Simulation summary

Within r²SCAN, the (10-11) surface of NiCuSb2 (P-3m1) (ending in half a plane of Ni over Sb) is found to have a work function φ of 4.56 eV. The (112) facet of ZrIn3 (I4/mmm) (outermost layer ZrIn3, subsurface ZrIn3) was studied in r²SCAN, where its work function φ equals 3.90 eV. Within r2SCAN+rVV10, the (001) facet of SrZnBi2 (I4/mmm) (outermost layer half a layer of Bi, subsurface Sr) is found to have a work function φ of 4.48 eV. Within r²SCAN, the (100) facet of TiW (Fd-3m) (outermost layer TiW, subsurface TiW) is found to have a work function φ of 3.68 eV. The (101) surface of Pt2CuZn (I4/mmm) (ending in half a plane of Zn over Pt) was studied in r²SCAN, where its work function φ equals 4.79 eV. The (101) facet of YRu4B4 (I41/acd) (outermost layer YB, subsurface B) was studied in r²SCAN, where its work function φ equals 3.94 eV. The (101) facet of CaIn (I4/mmm) (outermost layer Ca, subsurface Ca and 2 In) was studied in r²SCAN, where its work function φ equals 3.18 eV. The (111) surface of NdFe4Sb12 (Im-3) (ending in 3 Sb (out of NdSb6) over 3 Sb, 4 Fe, 3 Sb, NdSb6 and 3 Sb) was studied in r²SCAN, where its work function φ equals 4.61 eV. Within r²SCAN, the (111) facet of HoCd (Pm-3m) (outermost layer Ho, subsurface Cd) is found to have a work function φ of 2.66 eV. Within r²SCAN, the (100) surface of YSi (Pnma) (ending in Y over Si) is found to have a work function φ of 2.43 eV. The (101) facet of Y5ScMg4 (P4/mmm) (outermost layer YMg, subsurface YMg and YSc) was studied in r²SCAN, where its work function φ equals 3.21 eV. Within r²SCAN, the (001) surface of Sr2AgZn7 (P-4m2) (ending in Sr over Zn and 2 Zn) is found to have a work function φ of 2.28 eV. The (10-11) facet of MoRu7 (P-6m2) (outermost layer MoRu, subsurface 2 Ru) was studied in r²SCAN, where its work function φ equals 4.43 eV. The (101) surface of RuIr3O8 (Immm) (ending in half a plane of Ru over O) was studied in r²SCAN, where its work function φ equals 4.89 eV. The (130) facet of HfZr5N3 (Cmmm) (outermost layer half a layer of N, subsurface HfZr2) was studied in r²SCAN, where its work function φ equals 3.62 eV. Within r²SCAN, the (331) facet of rocksalt TaN (outermost layer Ta, subsurface N) is found to have a work function φ of 4.51 eV. In experiments on TaN (phase not stated), the work function is 4.3 eV (film, approximate, gate metal). The (111) surface of B2 YbZn (Pm-3m) (ending in Zn over Yb) was studied in r²SCAN, where its work function φ equals 3.42 eV. Within r²SCAN, the (111) surface of B2 MgAu (Pm-3m) (ending in half a plane of Au over Mg) is found to have a work function φ of 3.94 eV. The (001) surface of Ti2Ge3Si (C2221) (ending in TiGeSi over TiGe2) was studied in r²SCAN, where its work function φ equals 4.13 eV. Within r²SCAN, the (001) facet of Ag2FeF6 (C2/m) (outermost layer half a layer of Ag, subsurface 3 F) is found to have a work function φ of 6.93 eV. The (311) facet of AlTi7N8 (Fm-3m) (outermost layer half a layer of Ti, subsurface 4 N) was studied in r²SCAN, where its work function φ equals 2.88 eV. Within r²SCAN, the (100) facet of Sc2RuAu (P4/mmm) (outermost layer half a layer of RuAu, subsurface 2 Sc) is found to have a work function φ of 3.87 eV. The (100) surface of Y3RuPd2 (P4/mmm) (ending in half a plane of RuPd2 over 3 Y) was studied in r²SCAN, where its work function φ equals 3.92 eV. The (001) facet of LaNi2P2 (I4/mmm) (outermost layer La, subsurface P) was studied in r²SCAN, where its work function φ equals 2.89 eV.